crystal, system, theory, remark, energy relative to the bulk rutile (P42/mnm) phase without strain [meV per cation], energy of the equally strained crystal that it was cut from relative to the bulk rutile (P42/mnm) phase without strain [meV per cation]
free-standing rutile (P42/mnm) TiO₂(101) slab with 6 cation layers, "-2% in-plane biaxial strain, unpassivated", one-shot HSE06 on r²SCAN+rVV10 orbitals and geometries, not checked against measurements; these methods wrongly put other TiO2 phases below rutile, 311.4, 27.7